Q: What does HSE give for V on In's site in wurtzite InN (space group P63mc) (charge +2) (remark: from a small supercell, whose images affect the defect strongly)?
A: The nearest-neighbor V–N distance is 1.83 Å, the spring constant for stretching between vanadium and the closest nitrogen atom is 12.0 eV/Å², the distance from V to each of its 2nd to 4th closest N neighbours is 1.86 Å and the k<sub>stretch</sub>(V–N) for the 2nd–4th closest N atoms to V is 10.2 eV/Å².